Computed values

Within r²SCAN, PdGe on top of InAlP2(110) is found to have an interfacial energy of 0.872 J/m2.
the junction between InAs and In0.6875Ga0.3125As0.5625Sb0.4375 grown on GaSb(001) was studied in HSE06 + SOC, where its conduction band offset ΔEc (positive if lower in InAs) equals 0.269 eV, its valence band offset ΔEv (positive if lower in In0.6875Ga0.3125As0.5625Sb0.4375) equals -0.354 eV, its calculated Eg(InAs) equals 0.263 eV and its calculated Eg(In0.6875Ga0.3125As0.5625Sb0.4375) equals 0.178 eV.